Al₃RhCa₂ in R-3m, #166, Ta atom occupying a Ca lattice site (Ta_Ca), on 1 of 8 sublattice sites / optB86b-vdW / density of states N(E) averaged over approximately EF ± 0.4 eV 0.574 states/eV per atom
AgScSe₂ in P2₁2₁2₁, #19, (0 0 1) facet, d_slab = 6.5 Å / PBEsol / electron affinity (EA) 4.44 eV
CoNbGe in Pnma, #62, (0 0 1) facet, d_slab = 7.1 Å / vdW-DF3-opt2 (remark: doubtful: it includes the strain energy of another functional's geometry) / surface energy per unit area 2.91 J/m2
CoPt6Ni5 in Cmmm, (010) surface, 17.1 Å film / r2SCAN / density of states N(E) averaged over approximately EF ± 0.2 eV 1.010 states/eV per atom / spin polarization near EF -65.92 % / largest local magnetic moment (spin contribution) 2.237 μ_B
Al₃Cu₂CoZrSc₂ in Amm2, #38, (0 1 0) facet, d_slab = 5.7 Å / PET-OMat-S (machine-learned potential) / surface energy per unit area 1.42 J/m2
In₄AgZr₅ in P4/mmm, #123 / MACE-MPA-0 (machine-learned potential) (remark: without LO-TO splitting) / highest Γ-point phonon frequency 164 cm-1
Al₃ZnMg₃Ge₂ in P-62m, #189, (10-10) facet, d_slab = 17.5 Å / r2SCAN / WF 3.77 eV
AlV₄MgC₂ in P-6m2, #187, Pb atom occupying an Al lattice site (Pb_Al), on 1 of 4 sublattice sites / r2SCAN+rVV10+SOC / density of states N(E) averaged over approximately EF ± 0.4 eV 0.631 states/eV per atom
MoWTa₂ in P4mm, #99, (1 1 0) facet, d_slab = 4.5 Å / r2SCAN / average nearest-neighbor distance 2.597 Å / slab thickness between the outermost nuclei 2.182 Å / shortest interatomic distance d_min 2.552 Å
InS, Sn substituting for In in a sheet, 1 in 18 / HSE12s / VBM depth below vacuum 4.62 eV
SnGaBa₂As in P-1, #2, neutral Sn on the As site (Sn_As), 30 atoms per supercell / LC-ωPBE (remark: doubtful) / calculated widest gap in the density of states around EF 4.233 eV / calculated E_LUMO − E_HOMO 4.233 eV
VMnRbCl₆ in P312, #149 / PBEsol / lowest zone-center optical phonon frequency (negative if imaginary) 56.78 cm-1
Al₃AgTi₂ in P3m1, #156, (11-20) facet, d_slab = 5.8 Å / PBEsol / WF 3.93 eV
Ba2CuAg3O4 in C2/m / r2SCAN / strong optical absorption onset E_onset at 10 μm⁻¹ 2.743 eV / reflectance at 589 nm 20.54 % / n(589 nm) 2.658 / Im(ñ) at 589 nm 0.010 / n(193 nm) 1.695 / Im(ñ) at 193 nm 1.174
Rh₂MnS₄ in I4₁/amd, #141 / PBEsol / calculated widest gap in the density of states around EF 0.490 eV / calculated E_LUMO − E_HOMO 0.490 eV
LuFrS₂ in R-3m, #166 / HSE06 / G_VRH 28.20 GPa / E_VRH 70.03 GPa / single-crystal elastic constant C11 86.44 GPa / single-crystal elastic constant C12 23.22 GPa / single-crystal elastic constant C13 23.14 GPa / single-crystal elastic constant C33 95.06 GPa
post-perovskite calcium stannate / HSE06 / calculated smallest direct gap 4.384 eV
Ga₅P₄Sb in R3m, #160 / r2SCAN / cell length a 3.949 Å / c-axis length 48.47 Å
MnAgBr₃ in C2/m, #12, Hg atom occupying an Ag lattice site (Hg_Ag), 16.7% Hg doping / PBEsol+DMFT / largest long-lived d-shell local moment in the paramagnetic state 4.857 μ_B / largest instantaneous d-shell magnetic moment 4.871 μ_B
palladium ditelluride in Pnma, #62 / r2SCAN / density of states N(E) averaged over approximately EF ± 0.4 eV 0.429 states/eV per atom
NbAgS₃ in Cmcm, #63 / PET-OMAD-S (machine-learned potential) / G_VRH 27.88 GPa / E_VRH 75.92 GPa / highest Gamma-point phonon wavenumber of the calculated cell 368.9 cm-1 / Poisson's ratio from the Hill-averaged bulk and shear moduli 0.362 / vL (polycrystal) 4.829 km/s / transverse acoustic velocity vT in polycrystalline form 2.247 km/s
AlSr₂GeAs in P2₁/m, #11, (1 0 0) facet, d_slab = 14.6 Å / optB86b-vdW / electron affinity (EA) 3.13 eV
ScZrZn2, (010) film, about 14 Å thick ({110} on the underlying cubic axes), with Y for the outermost Sc / HSE06 / WF 3.65 eV
Cu₂PtRh in R3m, #160, (11-20) facet, d_slab = 6.6 Å / HSE06 / WF 4.61 eV
Bi₂GaIn in C2/m, #12, (1 1 0) facet, d_slab = 12.8 Å / r2SCAN (remark: doubtful) / density of states N(E) averaged over approximately EF ± 0.2 eV 0.377 states/eV per atom
Al₃Cu₂RhZr₃ in P-62m, #189 / HSE06 / single-crystal elastic constant C33 176.9 GPa / single-crystal elastic constant C44 99.30 GPa / Poisson's ratio from the Hill-averaged bulk and shear moduli 0.290
InPt₂ScSr in I-4m2, #119 / TM / density of states N(E) averaged over approximately EF ± 0.4 eV 0.642 states/eV per atom
PbSnIn₂Au₈Sb₄ in Cmmm, #65 / PBEsol / volume per atom 22.8 Å^3/atom
β-selenium dioxide in Pmc2₁, #26, Fe atom occupying a Se lattice site (Fe_Se) (site 1 of 2), 12.5% Fe doping / HSE06 / calculated E_LUMO − E_HOMO 0.629 eV / net spin magnetization integrated over the cell 4 μ_B / largest local magnetic moment (spin contribution) 3.694 μ_B
SnHfSr₂O₆ in P2₁/c, #14, neutral Sn on the Sr site (Sn_Sr), supercell size: 40 atoms, reference: pure elements / PBEsol / defect formation energy 4.61 eV
Nb2Mn2Ru2AlGa in P-4m2 / PBEsol / magnetic moment per atom 0.23 μ_B/atom
HgK₂Cl₄ in C2/m, #12, (0 1 0) facet, d_slab = 6.2 Å / WC / calculated smallest direct gap 1.938 eV